Calculated properties

- dried amorphous SiO2, with strained, exposed Si and 1.4 free OH per nm², reaction O-H* + InMe3 → O-InMe2* + CH4 (first ligand exchange), 1.45 nm² cell: transition-state theory on HSE06-D3(BJ)//r²SCAN+rVV10 with a ωB97M-V cluster correction (remark: r2SCAN+rVV10 missed its lab check on barriers; one patch of a glass that a learned potential made) log10 of the reaction rate per free site (s⁻¹) from the gas phase at 1 Torr and 100 °C 4.6, log10 of the reaction rate per free site (s⁻¹) from the gas phase at 1 Torr and 200 °C 3.7, log10 of the reaction rate per free site (s⁻¹) from the gas phase at 1 Torr and 300 °C 3.1, log10 of the reaction rate per free site (s⁻¹) from the gas phase at 1 Torr and 400 °C 2.7
- α-AlF3(01-12) carrying one AlF3 adspecies, ligand transfer F* + CCl4 → Cl* + CFCl3, which hands Cl to the added Al atom (originally bonded to 5 F), 1.92 nm² cell: transition-state theory on rev-vdW-DF2//r²SCAN+rVV10 (remark: r2SCAN+rVV10 missed its lab check on barriers; a higher saddle may lie on the way; the barrier may be largely the molecule's release from another site; the products lie above the transition state) log10 of the reaction rate per free site (s⁻¹) from the gas at 1 Torr and 150 °C -5.6, log10 of the reaction rate per free site (s⁻¹) from the gas at 1 Torr and 250 °C -4.1, log10 of the reaction rate per free site (s⁻¹) from the gas at 1 Torr and 350 °C -3.0, log10(k/s⁻¹) from the adsorbed state at 150 °C 0.1, log10(k/s⁻¹) from the adsorbed state at 250 °C 2.6, log10(k/s⁻¹) from the adsorbed state at 350 °C 4.3
- clean Si0.5Ge0.5(001)-(2×1) strained to Si (−2.0%), reaction AsH3(g) → AsH2* + H* (dissociative adsorption; AsH2 goes to the Si atom and H to the Ge atom) at the two atoms of one dimer (bare Si and bare Ge), 2.36 nm² cell: transition-state theory on HSE06-D3(BJ)//r²SCAN+rVV10 (remark: r2SCAN+rVV10 missed its lab check on barriers; one random arrangement of the alloy) log10 of the reaction rate per free site in s⁻¹ from the gas at 1 Torr and 400 °C 4.6, log10 of the reaction rate per free site in s⁻¹ from the gas at 1 Torr and 600 °C 4.1, log10 of the reaction rate per free site in s⁻¹ from the gas at 1 Torr and 800 °C 3.9, log10 of the reaction rate per free site in s⁻¹ from the gas at 1 Torr and 1000 °C 3.7, log10(k/s⁻¹) from the adsorbed state at 400 °C 7.1, log10(k/s⁻¹) from the adsorbed state at 600 °C 8.3
- H-terminated Si(001)-(2×1) with rebonded SB steps, reaction SiH3(g) + H* → SiH4(g) (abstraction by a radical) at a surface Si atom that is rebonded to a step, 4.73 nm² cell: transition-state theory on HSE06-D3(BJ)//r²SCAN+rVV10 with a CCSD(T) cluster correction (remark: r2SCAN+rVV10 missed its lab check on barriers; a barrierless path may exist) log10 of the reaction rate per free site in s⁻¹ from the gas at 1 Torr and 400 °C 4.2, log10 of the reaction rate per free site in s⁻¹ from the gas at 1 Torr and 600 °C 4.3, log10 of the reaction rate per free site in s⁻¹ from the gas at 1 Torr and 800 °C 4.4, log10 of the reaction rate per free site in s⁻¹ from the gas at 1 Torr and 1000 °C 4.5
- otherwise hydrogen-terminated Ge(001) 2x1 surface, reaction Si3H8(g) → Si2H5* + SiH3* (dissociative adsorption; Si2H5 goes to the Ge atom and SiH3 to the Sn atom) at the two atoms of one dimer (bare Ge and bare Sn), 2.56 nm² cell: transition-state theory on r²SCAN+rVV10 (remark: this method missed its lab check on barriers; one fragment hasn't reached its own site) log10 of the reaction rate per free site in s⁻¹ from the gas at 1 Torr and 300 °C 1.4, log10 of the reaction rate per free site in s⁻¹ from the gas at 1 Torr and 400 °C 1.2, log10 of the reaction rate per free site in s⁻¹ from the gas at 1 Torr and 500 °C 1.1, log10(k/s⁻¹) from the adsorbed state at 300 °C 8.3, log10(k/s⁻¹) from the adsorbed state at 400 °C 8.8, log10(k/s⁻¹) from the adsorbed state at 500 °C 9.2
- amorphous Ta2O5 surface with 4.7 OH groups per square nanometer, reaction O-AlMe2* + H2O → O-AlMe(OH)* + CH4 (co-reactant's ligand exchange; following O-H* + AlMe3 → O-AlMe2* + CH4; the grafted Al is bonded to one O and one OH of the surface), 1.27 nm² cell: transition-state theory on RPBE//r²SCAN+rVV10 (remark: r2SCAN+rVV10 missed its lab check on barriers; a lower path may exist; one patch of a glass that a learned potential made) log10 of the reaction rate per free site (s⁻¹) from the gas phase at 1 Torr and 100 °C -8.8, log10 of the reaction rate per free site (s⁻¹) from the gas phase at 1 Torr and 200 °C -6.8, log10 of the reaction rate per free site (s⁻¹) from the gas phase at 1 Torr and 300 °C -5.4, log10 of the reaction rate per free site (s⁻¹) from the gas phase at 1 Torr and 400 °C -4.4, log10(k/s⁻¹) from the adsorbed state at 100 °C -0.2, log10(k/s⁻¹) from the adsorbed state at 200 °C 2.4
- (2×2) reconstruction of clean InP(111)A, reaction Si2H6(g) → SiH3* + SiH3* (dissociative adsorption; SiH3 goes to the In atom and SiH3 to the P atom) at two bonded surface atoms (bare In and bare P), 1.80 nm² cell: transition-state theory on r²SCAN+rVV10 (remark: this method missed its lab check on barriers) log10 of the reaction rate per free site in s⁻¹ from the gas at 1 Torr and 400 °C -5.8, log10 of the reaction rate per free site in s⁻¹ from the gas at 1 Torr and 550 °C -4.4, log10 of the reaction rate per free site in s⁻¹ from the gas at 1 Torr and 700 °C -3.4, log10(k/s⁻¹) from the adsorbed state at 400 °C 1.9, log10(k/s⁻¹) from the adsorbed state at 550 °C 3.7, log10(k/s⁻¹) from the adsorbed state at 700 °C 5.0
- H-covered InN(000-1), reaction Ga(CH3)3(g) + H* → Ga(CH3)2* + CH4(g) (exchange with a surface group; the molecule's C atom bonds to the surface group's H atom, and the rest of the molecule stays on the surface) at a surface N atom, H on three top atoms in four, 1.30 nm² cell: transition-state theory on ωB97M-V//r²SCAN+rVV10 (remark: not checked against measurements) log10 of the reaction rate per free site in s⁻¹ from the gas at 1 Torr and 400 °C 0.6, log10 of the reaction rate per free site in s⁻¹ from the gas at 1 Torr and 550 °C 0.5, log10 of the reaction rate per free site in s⁻¹ from the gas at 1 Torr and 700 °C 0.5, log10(k/s⁻¹) from the adsorbed state at 400 °C 0.6, log10(k/s⁻¹) from the adsorbed state at 550 °C 3.0, log10(k/s⁻¹) from the adsorbed state at 700 °C 4.7
- H-covered 4H-SiC(11-20), reaction AlCH3(g) + H* → AlH(CH3)* (insertion in a surface bond) at a surface Si atom, 1.07 nm² cell: transition-state theory on rev-vdW-DF2//r²SCAN+rVV10 (remark: not checked against measurements) log10 of the reaction rate per free site (s⁻¹) from the gas phase at 1 Torr and 1100 °C 0.4, log10 of the reaction rate per free site (s⁻¹) from the gas phase at 1 Torr and 1350 °C 0.9, log10 of the reaction rate per free site (s⁻¹) from the gas phase at 1 Torr and 1600 °C 1.2, log10(k/s⁻¹) from the adsorbed state at 1100 °C 8.0
- zinc-blende-structure ZnS(110), clean, etch step COF2(g) → COF (on 1 S) + F (on 1 Zn) (COF2 breaking its C-F bond), 1.22 nm² cell: transition-state theory on rev-vdW-DF2//r²SCAN+rVV10 (remark: not checked against measurements; a lower path may exist) log10 of the reaction rate per free site (s⁻¹) from the gas at 1 Torr and 25 °C -8.0, log10 of the reaction rate per free site (s⁻¹) from the gas at 1 Torr and 250 °C -4.2, log10 of the reaction rate per free site (s⁻¹) from the gas at 1 Torr and 600 °C -1.9, log10(k/s⁻¹) from the adsorbed state at 25 °C -2.9, log10(k/s⁻¹) from the adsorbed state at 250 °C 3.4, log10(k/s⁻¹) from the adsorbed state at 600 °C 6.8
- hydrogen-passivated germanium (110) surface, reaction GeCl4(g) + H* → GeCl3* + HCl(g) (exchange with a surface group; the two bonds swap partners) at a surface Ge atom, 1.36 nm² cell: transition-state theory on HSE06-D3(BJ)//r²SCAN+rVV10 (remark: not checked against measurements) log10 of the reaction rate per free site in s⁻¹ from the gas at 1 Torr and 300 °C -13.2, log10 of the reaction rate per free site in s⁻¹ from the gas at 1 Torr and 400 °C -10.7, log10 of the reaction rate per free site in s⁻¹ from the gas at 1 Torr and 500 °C -8.9, log10(k/s⁻¹) from the adsorbed state at 300 °C -5.6, log10(k/s⁻¹) from the adsorbed state at 400 °C -2.7, log10(k/s⁻¹) from the adsorbed state at 500 °C -0.5
- H-terminated GaN(0001), reaction N2H4(g) + H* → N2H3* + H2(g) (exchange with a surface group; the molecule's H atom bonds to the surface group's H atom, and the rest of the molecule stays on the surface) at a surface Ga atom, H on three top atoms in four, 1.05 nm² cell: transition-state theory on ωB97M-V//r²SCAN+rVV10 (remark: not checked against measurements) log10 of the reaction rate per free site in s⁻¹ from the gas at 1 Torr and 700 °C 2.9, log10 of the reaction rate per free site in s⁻¹ from the gas at 1 Torr and 900 °C 2.7, log10 of the reaction rate per free site in s⁻¹ from the gas at 1 Torr and 1100 °C 2.6, log10 k (s⁻¹) for barrier crossing starting from an intermediate, 700 °C 3.7, log10 k (s⁻¹) for barrier crossing starting from an intermediate, 900 °C 5.4, log10 k (s⁻¹) for barrier crossing starting from an intermediate, 1100 °C 6.6
- unterminated a-Al2O3 slab, etch step CF3I(g) → CF3 (on 1 O) + I (on 1 Al), with the surface's O-Al and O-Al formed, and O-Al parted (CF3I breaking its C-I bond), 1.11 nm² cell: transition-state theory on HSE06-D3(BJ)//r²SCAN+rVV10 (remark: not checked against measurements; one patch of a glass that a learned potential made) log10 of the reaction rate per free site in s⁻¹ from the gas phase at 1 Torr and 25 °C -15.6, log10 of the reaction rate per free site in s⁻¹ from the gas phase at 1 Torr and 250 °C -8.3, log10 of the reaction rate per free site in s⁻¹ from the gas phase at 1 Torr and 600 °C -4.2, log10(k/s⁻¹) for barrier crossing from the adsorbed state at 25 °C -13.4, log10(k/s⁻¹) for barrier crossing from the adsorbed state at 250 °C -2.3, log10(k/s⁻¹) for barrier crossing from the adsorbed state at 600 °C 3.7
- fluorinated β-Ga2O3(010), with 11.6 F per nm², ligand transfer F* + PCl3 → Cl* + PFCl2, which hands Cl to a top Ga atom (originally bonded to 3 F and 2 O), 1.37 nm² cell: transition-state theory on r²SCAN+rVV10 (remark: this method missed its lab check on barriers; the surface is metastable, as it has a lower form) log10 of the reaction rate per free site (s⁻¹) from the gas at 1 Torr and 150 °C 3.4, log10 of the reaction rate per free site (s⁻¹) from the gas at 1 Torr and 250 °C 3.0, log10 of the reaction rate per free site (s⁻¹) from the gas at 1 Torr and 350 °C 2.7, log10(k/s⁻¹) from the adsorbed state at 150 °C 5.7, log10(k/s⁻¹) from the adsorbed state at 250 °C 7.0, log10(k/s⁻¹) from the adsorbed state at 350 °C 7.9
- β-Si3N4 (0001) surface with NH2 and NH densities of 6.0 and 6.0 nm⁻², respectively, reaction Ni(CO)4 → Ni(CO)3* + CO (neutral ligand's displacement), 1.50 nm² cell: transition-state theory on r²SCAN+rVV10 (remark: not checked against measurements) log10 of the reaction rate per free site in s⁻¹ from the gas at 1 Torr and 100 °C -7.8, log10 of the reaction rate per free site in s⁻¹ from the gas at 1 Torr and 200 °C -5.5, log10 of the reaction rate per free site in s⁻¹ from the gas at 1 Torr and 300 °C -4.0, log10 of the reaction rate per free site in s⁻¹ from the gas at 1 Torr and 400 °C -2.9, log10(k/s⁻¹) from the adsorbed state at 100 °C -1.4, log10(k/s⁻¹) from the adsorbed state at 200 °C 1.9
- fluorinated w-ZnO(10-10) (11.9 F/nm²), ligand transfer F* + PCl3 → Cl* + PFCl2, which hands Cl to a top Zn atom (originally bonded to 4 F and 1 O), 1.34 nm² cell: transition-state theory on r²SCAN+rVV10 (remark: this method missed its lab check on barriers; a higher saddle may lie on the way; the barrier may be largely the molecule's release from another site; the surface is metastable, as it has a lower form) log10 of the reaction rate per free site (s⁻¹) from the gas at 1 Torr and 150 °C 1.6, log10 of the reaction rate per free site (s⁻¹) from the gas at 1 Torr and 250 °C 1.4, log10 of the reaction rate per free site (s⁻¹) from the gas at 1 Torr and 350 °C 1.3, log10(k/s⁻¹) from the adsorbed state at 150 °C 5.9, log10(k/s⁻¹) from the adsorbed state at 250 °C 7.1, log10(k/s⁻¹) from the adsorbed state at 350 °C 7.9